First-principles data

Bi$_{12}$MnO$_{20}$ in C2; r2SCAN+U and PBEsol+U; C$_{44}$: 25.4 GPa; C$_{55}$: 44.0 GPa; C$_{66}$: 24.5 GPa; C$_{15}$: 0.7 GPa; C$_{25}$: -4.0 GPa; C$_{35}$: 0.5 GPa
molybdic anhydride (MoO$_3$) in Pc; r2SCAN+rVV10 and r2SCAN; C$_{44}$: 19.4 GPa; C$_{55}$: 46.1 GPa; C$_{66}$: 51.7 GPa; C$_{15}$: 3.6 GPa; C$_{25}$: -1.2 GPa; C$_{35}$: -0.1 GPa
La$_3$ScO$_6$ in Cmc2$_1$; DFT (r2SCAN); C$_{11}$: 187 GPa; C$_{12}$: 71.8 GPa; C$_{13}$: 82.7 GPa; C$_{22}$: 179 GPa; C$_{23}$: 75.3 GPa; C$_{33}$: 243 GPa
CuGa$_5$Te$_8$ in C2; r2SCAN+rVV10 and r2SCAN; C$_{44}$: 30.8 GPa; C$_{55}$: 14.9 GPa; C$_{66}$: 30.7 GPa; C$_{15}$: -0.1 GPa; C$_{25}$: 0.0 GPa; C$_{35}$: 0.0 GPa
tungsten dinitride (WN$_2$) in P6$_4$22; DFT (r2SCAN); C$_{11}$: 148 GPa; C$_{12}$: 84.4 GPa; C$_{13}$: 96.9 GPa; C$_{33}$: 159 GPa; C$_{44}$: 13.7 GPa
Ca$_4$SbPO in I4mm; DFT (r2SCAN); C$_{11}$: 120 GPa; C$_{12}$: 29.8 GPa; C$_{13}$: 27.6 GPa; C$_{33}$: 95.8 GPa; C$_{44}$: 37.1 GPa; C$_{66}$: 43.6 GPa
AgBiMo$_2$O$_8$ in I$\bar{4}$; DFT (r2SCAN); C$_{11}$: 138 GPa; C$_{12}$: 81.8 GPa; C$_{13}$: 63.4 GPa; C$_{33}$: 122 GPa; C$_{44}$: 25.4 GPa; C$_{66}$: 42.2 GPa
NaZn(CO$_3$)(OH) in Pc; DFT (r2SCAN); C$_{11}$: 96.9 GPa; C$_{12}$: 40.5 GPa; C$_{13}$: 32.1 GPa; C$_{22}$: 85.9 GPa; C$_{23}$: 45.1 GPa; C$_{33}$: 103 GPa
Cd$_2$TeSe in P3m1; r2SCAN+rVV10 and r2SCAN; C$_{11}$: 65.9 GPa; C$_{12}$: 40.3 GPa; C$_{13}$: 34.0 GPa; C$_{33}$: 77.0 GPa; C$_{44}$: 11.1 GPa; C$_{14}$: -1.1 GPa
InSbS in Cm; r2SCAN+rVV10 and r2SCAN; C$_{11}$: 71.1 GPa; C$_{12}$: 23.0 GPa; C$_{13}$: 20.6 GPa; C$_{22}$: 96.8 GPa; C$_{23}$: 24.8 GPa; C$_{33}$: 36.9 GPa
Zn2SiS4 in I-42m; DFT (r2SCAN); C$_{11}$: 76.5 GPa; C$_{12}$: 27.3 GPa; C$_{13}$: 44.5 GPa; C$_{33}$: 76.1 GPa; C$_{44}$: 44.8 GPa; C$_{66}$: 32.7 GPa
BiFe$_2$InO$_6$ in R3; r2SCAN+U and HSE06; C$_{15}$: -6.7 GPa
In$_3$GaN$_4$ in Cm; DFT (r2SCAN); C$_{46}$: -3.3 GPa
barium gallate (BaGa$_2$O$_4$) in Cmc2$_1$; DFT (r2SCAN); C$_{44}$: 40.2 GPa; C$_{55}$: 32.5 GPa; C$_{66}$: 33.9 GPa
Ru$_2$SbAs$_3$ in Pm; DFT (r2SCAN); C$_{46}$: -0.4 GPa
Na$_2$Zn$_2$Si$_2$O$_7$ in Ama2; DFT (r2SCAN); C$_{11}$: 175 GPa; C$_{12}$: 33.6 GPa; C$_{13}$: 37.1 GPa; C$_{22}$: 97.6 GPa; C$_{23}$: 42.6 GPa; C$_{33}$: 155 GPa